* Lu5Tl3 in #193: GAM density of states within about 0.4 eV of the Fermi level 1.024 states/eV per atom
* Pt2AuSn4, (0001) thin film, thickness t ≈ 9 Å (ordered-cell indices), Al substitution at the outermost Sn sites: DFT (r2SCAN) (remark: doubtful) density of states within about 0.2 eV of the Fermi level 0.478 states/eV per atom
* MgIrZn (110) in #107, 8.9 Å thick: hybrid DFT (HSE06) density of states within about 0.2 eV of the Fermi level 0.410 states/eV per atom
* Mo2NiAl9 in #1, neutral Al vacancy (VAl) (site 4 of 5), 36 atoms per supercell: hybrid DFT (HSE06) density of states within about 0.4 eV of the Fermi level 0.337 states/eV per atom
* GaAlB2P4 in Cm: DFT (r2SCAN) energy of formation -0.36 eV per atom
* TiRhGe, (11-20) thin film, thickness t ≈ 9 Å (ordered-cell indices), Co substitution at the outermost Rh sites: DFT (r2SCAN) density of states within about 0.2 eV of the Fermi level 0.576 states/eV per atom, spin polarisation near the Fermi level -5.93 %, largest spin moment on one atom 1.720 μB
* Mg4Ta3TiN8 in #166, neutral Ta vacancy (VTa), 32 atoms per supercell: DFT (r2SCAN) density of states within about 0.4 eV of the Fermi level 0.158 states/eV per atom
* Y2Sc4Ge3O2 in #139, neutral Ge vacancy (VGe) (9-fold site), 33-atom cell, chemical potentials of the pure elements: DFT (r2SCAN) defect formation energy 3.60 eV